{"compound": "zinc-blende ZnS", "space_group": "F-43m", "system": "(110) surface, 17.1 Å film", "method": "DFT (PBE)", "remark": "doubtful: it includes the strain energy of another functional's geometry", "surface energy γ [J/m²]": 0.41}
{"compound": "cubic zirconium oxysulfide", "system": "Sb_{S}, 1 of 8 replaced", "method": "WC", "calculated maximum gap around the Fermi energy [eV]": 1.186, "calculated electronic gap between occupied and empty levels [eV]": 0.000}
{"compound": "Ge₄NF₄Cl", "space_group": "Cm", "system": "free-standing 2D crystal, 1 monolayer", "method": "DFT (LDA)", "remark": "doubtful", "ionization energy [eV]": 5.27}
{"compound": "BST50", "space_group": "P4mm", "system": "Fe_{Ti} (6-fold site), 1 of 6 replaced", "method": "DFT (PBE)", "net spin magnetization integrated over the cell [μB]": 4, "largest local magnetic moment (spin contribution) [μB]": 2.886}
{"compound": "tin silicide (SnSi₃)", "space_group": "Fmm2", "system": "(100) face, H-capped slab of thickness 8.1 Å", "method": "PW91", "remark": "doubtful: it includes the strain energy of another functional's geometry", "surface energy referenced to the bulk and molecular H₂ [J/m²]": 0.161}
{"compound": "SnGe3", "space_group": "Pmn21", "method": "DFT (PBE)", "remark": "doubtful", "DOS within ~0.2 eV of EF [states/eV per atom]": 0.050}
{"compound": "HfTiSi2", "space_group": "Pmc21", "system": "(110) surface, 9.0 Å film", "method": "PET-OMAD-S (machine-learned potential)", "surface energy γ [J/m²]": 2.20}
{"compound": "1T-titanium ditelluride", "space_group": "P-3m1", "method": "PW91", "DOS within ~0.2 eV of EF [states/eV per atom]": 0.473, "mean carrier speed at the Fermi energy [10⁵ m/s]": 4.561}
{"compound": "HZO", "space_group": "P2₁/m", "system": "(010) face, 7.2 Å thick", "method": "DFT (PBE)", "calculated direct band gap [eV]": 3.681}
{"compound": "lanthanum iridium germanide (LaIrGe₃)", "space_group": "I4mm", "method": "DFT (PBE)", "volume [Å3/atom]": 20.4}
{"compound": "ZrSi₅C₆", "space_group": "R3", "system": "Si_{C}× (site 2 of 4), relative to the pure elements, supercell of 24 atoms", "method": "DFT (PBE)", "formation enthalpy [eV]": 3.12}
{"compound": "FePtNi₂ intermetallic", "space_group": "Imma", "system": "(110) face, 8.5 Å thick", "method": "DFT (PBEsol)", "surface energy γ [J/m²]": 2.08}
{"compound": "ScIn3N4", "space_group": "Pm", "system": "C substituting for N (site 3 of 4), 6.25% C", "method": "hybrid DFT (HSE06)", "remark": "doubtful", "calculated maximum gap around the Fermi energy [eV]": 0.650}
{"compound": "alpha-tungsten(VI) oxide", "space_group": "P4/ncc", "system": "Mo_{W}, 1 of 8 replaced", "method": "DFT (PBE)", "remark": "doubtful: the cells may differ in a second way, such as a distortion that only some of them made, so their differences needn't come from the stated change", "calculated maximum gap around the Fermi energy [eV]": 1.341, "calculated electronic gap between occupied and empty levels [eV]": 1.341, "measured": "undoped WO3 (phase not stated): band gap 2.6 eV (direct)"}
{"compound": "Ga2TeSe", "system": "sheet", "method": "DFT (r2SCAN)", "remark": "doubtful", "ionization energy [eV]": 5.77}
{"compound": "Ti₃CN₂", "space_group": "P-3m1", "system": "(10-10) face, 7.9 Å thick", "method": "MACE-MPA-0 (machine-learned potential)", "surface energy γ [J/m²]": 3.18}